First-principles data

the study of doping limits (r2SCAN, against HSE06's band edges) gives TaZn$_{2}$AgNa$_{2}$O$_{6}$ (No. 12) a p-type doping limit above the VBM of 0.25 eV, an n-type dopability limit below the conduction-band minimum (CBM) of 2.48 eV and a min(n-type doping limit below CBM, p-type doping limit above VBM) of 0.25 eV.

the study of doping limits (r2SCAN, against HSE06's band edges) predicts that Ca$_{2}$HgO$_{4}$ (No. 12) has a p-type doping limit above the VBM of -0.30 eV and an n-type dopability limit below the conduction-band minimum (CBM) of 0.85 eV.

the study of doping limits (r2SCAN, against HSE06's band edges) predicts that arsenic anhydride (No. 15) has a p-type doping limit above the VBM of 1.59 eV and an n-type dopability limit below the conduction-band minimum (CBM) of -0.74 eV.

the study of doping limits (r2SCAN, against HSE06's band edges) predicts that Cu$_{3}$Y$_{2}$La$_{4}$P$_{3}$O$_{6}$ (No. 36) has a p-type doping limit above the VBM of -0.85 eV and an n-type dopability limit below the conduction-band minimum (CBM) of 0.52 eV.

the study of doping limits (r2SCAN+rVV10, against HSE06's band edges) gives Ac$_{3}$SbAsN (No. 14) a p-type doping limit above the VBM of 0.22 eV and an n-type dopability limit below the conduction-band minimum (CBM) of -1.07 eV.

the study of doping limits (r2SCAN, against HSE06's band edges) predicts that ZnMgO$_{2}$ (No. 141) has a p-type doping limit above the VBM of 0.01 eV and an n-type dopability limit below the conduction-band minimum (CBM) of 0.49 eV.

the study of doping limits (r2SCAN, against HSE06's band edges) gives Y$_{7}$Na$_{3}$Ge$_{2}$S$_{8}$ (No. 1) a p-type doping limit above the VBM of 0.84 eV and an n-type dopability limit below the conduction-band minimum (CBM) of -0.63 eV.

the study of doping limits (r2SCAN, against HSE06's band edges) gives mercuric molybdate (No. 15) a p-type doping limit above the VBM of 0.95 eV and an n-type dopability limit below the conduction-band minimum (CBM) of 0.64 eV.

the study of doping limits (r2SCAN, against HSE06's band edges) predicts that ScErS$_{3}$ (No. 62) has a p-type doping limit above the VBM of -0.28 eV and an n-type dopability limit below the conduction-band minimum (CBM) of 0.23 eV.

the study of doping limits (r2SCAN+rVV10, against HSE06's band edges) predicts that Cd2TeSe (P3m1) has a p-type doping limit above the VBM of -0.43 eV and an n-type dopability limit below the conduction-band minimum (CBM) of -0.75 eV.

the study of doping limits (r2SCAN, against HSE06's band edges) predicts that SnCsP (No. 186) has a p-type doping limit above the VBM of -1.02 eV and an n-type dopability limit below the conduction-band minimum (CBM) of 0.27 eV.

the study of doping limits (r2SCAN, against HSE06's band edges) predicts that indium(II) sulfide (No. 58) has a p-type doping limit above the VBM of 0.36 eV.

the study of doping limits (r2SCAN+rVV10, against HSE06's band edges) gives SnHfO$_{3}$ (No. 148) a p-type doping limit above the VBM of 0.34 eV.

the study of doping limits (r2SCAN+rVV10, against HSE06's band edges) gives β-GaS (P63/mmc) a p-type doping limit above the VBM of -0.45 eV and an n-type dopability limit below the conduction-band minimum (CBM) of -0.31 eV.

the study of doping limits (r2SCAN, against HSE06's band edges) predicts that Cd$_{4}$B$_{6}$O$_{13}$ (No. 217) has a p-type doping limit above the VBM of 1.37 eV and an n-type dopability limit below the conduction-band minimum (CBM) of -0.31 eV.

the study of doping limits (r2SCAN, against HSE06's band edges) predicts that ZrIrSb (F-43m) has a p-type doping limit above the VBM of -0.47 eV and an n-type dopability limit below the conduction-band minimum (CBM) of 0.09 eV.